Computed values

compound, case, method, remark, "TS energy referenced to the separated reactants, neutral dangling bond and gas-phase H2O [eV]", "FS energy referenced to the separated reactants, neutral dangling bond and gas-phase H2O [eV]"
"Si dangling bond (backed by one Ge, one O and one Si) near the interface of HfO2/SiO2 on Si0.5Ge0.5(001) strained to Si", "0.4 Å into the Si0.5Ge0.5 from interface 4, the lower (001) face of Si0.5Ge0.5 against SiO2, total charge 0, reaction: Si• + H2O → Si-OH + H", HISS, "one path at one site in one model; the released atom ends up bonded, not free; not checked against measurements", 0.30, -1.49